Relaxed structures from a DFT study of these cases:
- a 2-atom Ni cluster on hydroxylated monoclinic HfO2(-111), with 2.3 terminal OH and 2.3 bridging OH per nm²
- a single Ni adatom on hydroxylated monoclinic HfO2(-111), with 2.3 terminal OH and 2.3 bridging OH per nm²
- a 3-atom Ni cluster on hydroxylated monoclinic HfO2(-111), with 2.3 terminal OH and 2.3 bridging OH per nm²
- a 4-atom Ni cluster on hydroxylated monoclinic HfO2(-111), with 2.3 terminal OH and 2.3 bridging OH per nm²
- a 5-atom Ni cluster on hydroxylated monoclinic HfO2(-111), with 2.3 terminal OH and 2.3 bridging OH per nm²
- a 6-atom Ni cluster on hydroxylated monoclinic HfO2(-111), with 2.3 terminal OH and 2.3 bridging OH per nm²

They can include metastable forms and reference structures, such as a clean host or a free molecule. Learned potentials proposed many of the starting structures, and made any amorphous part.

A slab (H12Hf36Ni6O78, net moment 4 μB), relaxed in PBEsol with the first 45 atoms held:
132
Lattice="11.8704 0 0 -4.9449 11.0328 0 0 0 29.8" pbc="T T F"
H 5.752 0.768 2.002
H 0.146 4.445 2.002
H 6.412 8.123 2.002
O 6.536 0.736 2.554
O 0.931 4.414 2.554
O 7.197 8.091 2.554
H 7.313 2.318 2.788
H 1.708 5.995 2.788
H -3.897 9.673 2.788
O 7.826 3.063 3.194
O 2.221 6.74 3.194
O -3.384 10.418 3.194
O 10.59 0.437 3.717
O 4.985 4.115 3.717
O -0.62 7.792 3.717
O 4.18 0.523 3.891
O -1.425 4.201 3.891
O 4.84 7.878 3.891
O 1.743 1.993 4.308
Hf 9.5 2.306 4.263
O 8.008 5.67 4.308
Hf 3.895 5.984 4.263
O 2.403 9.348 4.308
Hf -1.71 9.662 4.263
Hf 6.26 0.164 4.484
O 8.253 0.694 4.527
Hf 3.756 2.563 4.467
Hf 0.655 3.842 4.484
O 2.648 4.372 4.527
Hf -1.849 6.241 4.467
Hf 6.92 7.519 4.484
O -2.957 8.05 4.527
Hf 4.416 9.918 4.467
Hf 0.508 0.409 4.787
Hf 6.773 4.087 4.787
Hf 1.168 7.764 4.787
O 5.818 2.115 5.187
O 0.212 5.793 5.187
O 6.478 9.47 5.187
O -0.556 2.245 5.378
O 5.71 5.923 5.378
O 0.105 9.6 5.378
O 8.502 3.201 5.728
O 2.897 6.879 5.728
O -2.708 10.556 5.728
O 3.712 2.789 6.431
O -1.915 6.45 6.434
O 4.371 10.14 6.437
O 6.623 0.155 6.787
O 1.001 3.837 6.809
O 7.286 7.525 6.798
O 6.465 3.97 6.94
O 0.872 7.662 6.938
O 0.208 0.297 6.95
Hf 5.499 1.974 7.285
Hf -0.146 5.667 7.322
Hf 6.16 9.329 7.285
Hf 6.003 5.97 7.526
Hf 0.392 9.644 7.537
O 4.215 0.418 7.569
Hf -0.269 2.29 7.594
O -1.392 4.079 7.618
O 4.879 7.769 7.567
O 9.623 1.671 7.691
O 4.03 5.351 7.694
Hf 2.911 7.165 7.732
O -1.581 9.06 7.707
Hf -2.708 10.867 7.74
Hf 8.506 3.482 7.758
Hf 8.363 0.125 8.001
Hf 2.75 3.789 7.981
Hf -2.813 7.473 8.025
O 1.781 1.817 8.331
O 8.001 5.472 8.338
O 2.447 9.15 8.328
O 7.223 1.938 8.529
O 1.641 5.64 8.514
O -3.977 9.32 8.558
O -1.075 6.671 8.847
O 4.529 2.931 8.865
O 5.201 10.302 8.866
O -0.275 2.475 9.627
O 5.955 6.281 9.563
O 0.462 10.037 9.555
O 8.793 3.516 9.897
O 3.219 7.217 9.899
O -2.418 10.945 9.889
O 2.422 3.677 10.087
O -3.209 7.347 10.106
O 3.068 11.012 10.113
Hf 7.673 5.342 10.448
Hf 2.194 9.06 10.43
Hf 1.441 1.683 10.497
O -0.004 5.061 10.732
Hf 1.957 5.627 10.731
Hf 7.661 1.978 10.831
Hf 4.479 3.219 10.809
Hf -3.584 9.29 10.773
Hf 5.173 10.539 10.82
O 6.459 3.789 10.927
O 0.923 7.521 10.897
O 6.3 8.733 10.934
O 5.661 1.421 10.989
Hf -1.138 6.894 10.955
Hf -0.618 10.892 10.985
O 0.283 0.059 11.085
Hf 4.996 7.137 11.066
Hf -1.316 3.484 11.177
O -1.526 9.047 11.232
O 9.698 1.455 11.302
O 3.997 5.259 11.439
O 9.433 5.34 11.448
O 3.272 1.678 11.548
O 3.917 9.005 11.576
O 6.656 6.327 12.103
O 0.6 2.707 12.183
O 1.008 9.922 12.176
H 1.148 3.52 12.412
H 7.262 7.024 12.482
H 1.54 10.523 12.736
O 1.621 5.151 12.788
Ni 0.248 8.064 12.807
O -3.54 8.49 12.82
O 7.543 1.767 12.929
Ni 8.979 2.95 13.277
H 6.708 2.025 13.354
Ni -2.24 5.152 13.368
H 2.411 5.209 13.355
Ni -1.93 7.497 13.364
Ni -0.12 5.943 13.461
H 7.76 8.848 13.521
Ni -0.723 3.514 13.615

A slab (H12Hf36Ni6O78, net moment 4 μB), relaxed in rev-vdW-DF2 with the first 45 atoms held:
132
Lattice="11.8704 0 0 -4.9449 11.0328 0 0 0 29.8" pbc="T T F"
H 5.752 0.768 2.002
H 0.146 4.445 2.002
H 6.412 8.123 2.002
O 6.536 0.736 2.554
O 0.931 4.414 2.554
O 7.197 8.091 2.554
H 7.313 2.318 2.788
H 1.708 5.995 2.788
H -3.897 9.673 2.788
O 7.826 3.063 3.194
O 2.221 6.74 3.194
O -3.384 10.418 3.194
O 10.59 0.437 3.717
O 4.985 4.115 3.717
O -0.62 7.792 3.717
O 4.18 0.523 3.891
O -1.425 4.201 3.891
O 4.84 7.878 3.891
O 1.743 1.993 4.308
Hf 9.5 2.306 4.263
O 8.008 5.67 4.308
Hf 3.895 5.984 4.263
O 2.403 9.348 4.308
Hf -1.71 9.662 4.263
Hf 6.26 0.164 4.484
O 8.253 0.694 4.527
Hf 3.756 2.563 4.467
Hf 0.655 3.842 4.484
O 2.648 4.372 4.527
Hf -1.849 6.241 4.467
Hf 6.92 7.519 4.484
O -2.957 8.05 4.527
Hf 4.416 9.918 4.467
Hf 0.508 0.409 4.787
Hf 6.773 4.087 4.787
Hf 1.168 7.764 4.787
O 5.818 2.115 5.187
O 0.212 5.793 5.187
O 6.478 9.47 5.187
O -0.556 2.245 5.378
O 5.71 5.923 5.378
O 0.105 9.6 5.378
O 8.502 3.201 5.728
O 2.897 6.879 5.728
O -2.708 10.556 5.728
O 3.705 2.782 6.446
O -1.919 6.448 6.451
O 4.365 10.134 6.452
O 6.626 0.154 6.803
O 1.003 3.836 6.824
O 7.29 7.521 6.816
O 0.203 0.291 6.97
O 6.462 3.966 6.958
O 0.868 7.655 6.957
Hf 5.498 1.977 7.307
Hf -0.145 5.67 7.347
Hf 6.161 9.33 7.308
O 4.214 0.416 7.597
Hf -0.271 2.286 7.624
O -1.393 4.077 7.647
Hf 6.002 5.965 7.553
O 4.878 7.766 7.6
Hf 0.391 9.639 7.562
O 9.621 1.661 7.704
O 4.025 5.343 7.705
O -1.584 9.048 7.717
Hf 8.508 3.477 7.777
Hf 2.908 7.157 7.751
Hf -2.709 10.859 7.759
Hf 8.361 0.112 8.029
Hf 2.746 3.779 8.01
Hf -2.814 7.459 8.061
O 1.779 1.81 8.359
O 8.007 5.466 8.37
O 2.447 9.141 8.359
O 7.221 1.935 8.569
O 1.632 5.633 8.558
O -3.98 9.31 8.595
O 4.533 2.934 8.904
O -1.073 6.659 8.902
O 5.205 10.296 8.906
O 5.946 6.251 9.606
O 0.451 10.013 9.594
O -0.284 2.469 9.672
O 8.805 3.513 9.943
O 3.219 7.205 9.935
O -2.413 10.938 9.924
O 2.414 3.662 10.134
O -3.216 7.327 10.164
O 3.065 10.998 10.156
Hf 1.438 1.675 10.541
Hf 7.683 5.332 10.495
Hf 2.184 9.043 10.478
O -0.016 5.046 10.811
Hf 1.949 5.612 10.796
Hf -3.59 9.283 10.831
Hf 7.656 1.964 10.878
Hf 4.477 3.209 10.864
Hf 5.167 10.524 10.874
O 5.656 1.403 10.995
O 6.462 3.778 10.991
Hf -1.143 6.885 11.03
O 0.92 7.505 10.975
O 6.293 8.712 10.966
Hf -0.621 10.878 11.043
O 0.277 0.05 11.142
Hf 4.987 7.12 11.123
Hf -1.321 3.463 11.27
O -1.523 9.021 11.273
O 9.695 1.443 11.369
O 3.993 5.242 11.505
O 3.267 1.665 11.626
O 9.421 5.325 11.555
O 3.904 8.987 11.65
O 0.59 2.679 12.242
O 6.646 6.3 12.179
O 1.019 9.927 12.242
H 1.144 3.464 12.507
H 7.237 6.978 12.59
H 1.56 10.531 12.791
O 1.627 5.181 12.872
O -3.546 8.587 12.903
O 7.504 1.711 12.987
Ni 0.228 8.085 12.959
H 6.657 1.941 13.403
Ni 8.925 2.931 13.399
H 2.419 5.237 13.435
Ni -2.289 5.159 13.505
Ni -1.959 7.522 13.49
Ni -0.135 5.946 13.602
H 7.711 8.929 13.574
Ni -0.772 3.504 13.765

A slab (H12Hf36Ni6O78, net moment 4 μB), relaxed in PBEsol with the first 45 atoms held:
132
Lattice="11.8704 0 0 -4.9449 11.0328 0 0 0 29.8" pbc="T T F"
H 5.752 0.768 2.002
H 0.146 4.445 2.002
H 6.412 8.123 2.002
O 6.536 0.736 2.554
O 0.931 4.414 2.554
O 7.197 8.091 2.554
H 7.313 2.318 2.788
H 1.708 5.995 2.788
H -3.897 9.673 2.788
O 7.826 3.063 3.194
O 2.221 6.74 3.194
O -3.384 10.418 3.194
O 10.59 0.437 3.717
O 4.985 4.115 3.717
O -0.62 7.792 3.717
O 4.18 0.523 3.891
O -1.425 4.201 3.891
O 4.84 7.878 3.891
O 1.743 1.993 4.308
Hf 9.5 2.306 4.263
O 8.008 5.67 4.308
Hf 3.895 5.984 4.263
O 2.403 9.348 4.308
Hf -1.71 9.662 4.263
Hf 6.26 0.164 4.484
O 8.253 0.694 4.527
Hf 3.756 2.563 4.467
Hf 0.655 3.842 4.484
O 2.648 4.372 4.527
Hf -1.849 6.241 4.467
Hf 6.92 7.519 4.484
O -2.957 8.05 4.527
Hf 4.416 9.918 4.467
Hf 0.508 0.409 4.787
Hf 6.773 4.087 4.787
Hf 1.168 7.764 4.787
O 5.818 2.115 5.187
O 0.212 5.793 5.187
O 6.478 9.47 5.187
O -0.556 2.245 5.378
O 5.71 5.923 5.378
O 0.105 9.6 5.378
O 8.502 3.201 5.728
O 2.897 6.879 5.728
O -2.708 10.556 5.728
O 3.699 2.79 6.426
O -1.893 6.477 6.435
O 4.38 10.161 6.431
O 6.615 0.154 6.809
O 1.019 3.845 6.789
O 7.291 7.517 6.782
O 0.202 0.296 6.943
O 6.474 3.987 6.94
O 0.869 7.659 6.95
Hf 5.472 1.982 7.303
Hf -0.104 5.656 7.282
Hf 6.158 9.329 7.283
Hf -0.271 2.299 7.524
O -1.392 4.093 7.535
Hf 6.004 5.977 7.538
O 4.87 7.771 7.516
O 4.212 0.399 7.575
Hf 0.395 9.648 7.596
O 9.643 1.677 7.724
Hf 8.51 3.503 7.74
O 4.041 5.372 7.737
Hf 2.904 7.183 7.746
O -1.579 9.024 7.714
Hf -2.696 10.836 7.753
Hf 8.361 0.118 7.989
Hf 2.778 3.809 8.007
Hf -2.85 7.475 8.002
O 1.742 1.803 8.324
O 8.038 5.485 8.334
O 2.45 9.161 8.337
O 7.246 1.964 8.505
O 1.625 5.646 8.529
O -3.983 9.298 8.534
O 4.491 2.923 8.833
O -1.082 6.591 8.87
O 5.182 10.247 8.876
O 6.08 6.474 9.538
O -0.273 2.688 9.563
O 0.423 9.928 9.619
O 8.872 3.549 9.896
O 3.251 7.23 9.911
O -2.372 10.875 9.898
O 8.051 0.03 10.091
O 2.431 3.722 10.105
O -3.188 7.358 10.118
Hf 1.429 1.69 10.402
Hf 7.776 5.402 10.461
Hf 2.149 9.046 10.477
O 6.493 3.846 10.621
Hf 7.604 2.005 10.734
O 0.205 0.143 10.793
Hf 2.035 5.655 10.808
Hf -1.092 6.881 10.815
Hf -3.521 9.35 10.809
Hf 5.151 10.591 10.815
O 5.657 1.414 10.861
Hf 4.537 3.253 10.867
O 0.923 7.445 10.907
Hf 5.06 7.225 11.045
Hf -1.259 3.485 11.086
O 0.071 5.076 11.052
O 6.379 8.815 11.13
Hf -0.593 10.858 11.199
O -1.516 8.838 11.323
O 9.632 1.568 11.445
O 3.212 1.659 11.367
O 4.124 5.336 11.385
O 3.947 9.04 11.545
O -2.332 5.327 11.554
O 0.398 2.581 12.114
O 6.61 6.206 12.114
O 1.173 9.99 12.067
H 1.012 3.131 12.645
H 6.254 5.449 12.644
O 7.43 2.57 12.771
O 2.193 5.528 12.896
O -3.36 9.814 12.877
H 1.222 10 13.038
Ni 3.502 2.013 13.158
Ni 3.811 4.375 13.179
H -4.164 10.181 13.282
H 8.042 2.126 13.383
Ni 5.671 2.85 13.472
H 1.444 5.537 13.511
Ni -1.834 10.786 13.458
Ni 4.801 0.852 14.527
Ni 4.03 3.024 15.031

A slab (H12Hf36Ni6O78, net moment 4 μB), relaxed in rev-vdW-DF2 with the first 45 atoms held:
132
Lattice="11.8704 0 0 -4.9449 11.0328 0 0 0 29.8" pbc="T T F"
H 5.752 0.768 2.002
H 0.146 4.445 2.002
H 6.412 8.123 2.002
O 6.536 0.736 2.554
O 0.931 4.414 2.554
O 7.197 8.091 2.554
H 7.313 2.318 2.788
H 1.708 5.995 2.788
H -3.897 9.673 2.788
O 7.826 3.063 3.194
O 2.221 6.74 3.194
O -3.384 10.418 3.194
O 10.59 0.437 3.717
O 4.985 4.115 3.717
O -0.62 7.792 3.717
O 4.18 0.523 3.891
O -1.425 4.201 3.891
O 4.84 7.878 3.891
O 1.743 1.993 4.308
Hf 9.5 2.306 4.263
O 8.008 5.67 4.308
Hf 3.895 5.984 4.263
O 2.403 9.348 4.308
Hf -1.71 9.662 4.263
Hf 6.26 0.164 4.484
O 8.253 0.694 4.527
Hf 3.756 2.563 4.467
Hf 0.655 3.842 4.484
O 2.648 4.372 4.527
Hf -1.849 6.241 4.467
Hf 6.92 7.519 4.484
O -2.957 8.05 4.527
Hf 4.416 9.918 4.467
Hf 0.508 0.409 4.787
Hf 6.773 4.087 4.787
Hf 1.168 7.764 4.787
O 5.818 2.115 5.187
O 0.212 5.793 5.187
O 6.478 9.47 5.187
O -0.556 2.245 5.378
O 5.71 5.923 5.378
O 0.105 9.6 5.378
O 8.502 3.201 5.728
O 2.897 6.879 5.728
O -2.708 10.556 5.728
O 3.696 2.789 6.443
O -1.898 6.473 6.45
O 4.375 10.158 6.446
O 6.619 0.154 6.823
O 1.024 3.843 6.805
O 7.295 7.515 6.798
O 0.199 0.292 6.964
O 6.47 3.981 6.96
O 0.864 7.655 6.969
Hf 5.474 1.985 7.325
Hf -0.104 5.659 7.304
Hf 6.159 9.332 7.305
O 4.869 7.768 7.539
O 4.21 0.399 7.599
Hf -0.27 2.296 7.551
O -1.394 4.09 7.562
Hf 6.003 5.973 7.564
Hf 0.393 9.645 7.624
O 9.641 1.669 7.74
O -1.581 9.017 7.733
Hf 8.508 3.495 7.76
O 4.039 5.362 7.754
Hf 2.903 7.177 7.765
Hf -2.696 10.831 7.773
Hf 8.359 0.107 8.018
Hf 2.775 3.796 8.04
Hf -2.852 7.464 8.032
O 1.747 1.799 8.357
O 8.038 5.476 8.368
O 2.449 9.156 8.365
O 7.238 1.958 8.547
O 1.619 5.638 8.569
O -3.987 9.294 8.572
O 4.495 2.91 8.885
O -1.078 6.586 8.91
O 5.183 10.24 8.915
O -0.278 2.67 9.606
O 6.067 6.453 9.582
O 0.416 9.925 9.661
O 8.874 3.538 9.935
O 3.252 7.225 9.944
O -2.363 10.873 9.941
O 8.046 0.019 10.136
O 2.43 3.708 10.158
O -3.189 7.347 10.163
Hf 1.438 1.685 10.452
Hf 7.774 5.393 10.511
Hf 2.147 9.043 10.523
O 6.487 3.837 10.686
O 0.205 0.14 10.844
Hf 7.599 1.993 10.794
O 5.648 1.405 10.934
Hf 4.524 3.241 10.931
Hf 2.03 5.65 10.862
Hf -1.097 6.87 10.871
Hf -3.528 9.341 10.864
Hf 5.149 10.58 10.87
O 0.92 7.443 10.97
Hf -1.263 3.469 11.146
O 0.067 5.061 11.086
Hf 5.053 7.21 11.107
O 6.374 8.802 11.167
Hf -0.601 10.843 11.275
O 4.12 5.323 11.445
O -1.514 8.827 11.39
O 3.196 1.647 11.479
O 9.633 1.55 11.509
O -2.34 5.312 11.632
O 3.938 9.025 11.623
O 1.19 9.993 12.138
O 0.404 2.567 12.186
O 6.633 6.218 12.183
H 1.005 3.11 12.735
O 7.454 2.552 12.845
H 6.329 5.485 12.769
O -3.374 9.807 12.932
O 2.166 5.532 12.961
H 1.249 9.895 13.103
Ni 3.525 1.992 13.292
Ni 3.812 4.372 13.289
H -4.172 10.194 13.334
H 8.076 2.1 13.442
Ni 5.681 2.821 13.592
H 1.411 5.568 13.571
Ni -1.8 10.744 13.574
Ni 4.811 0.81 14.742
Ni 4.049 3.036 15.183
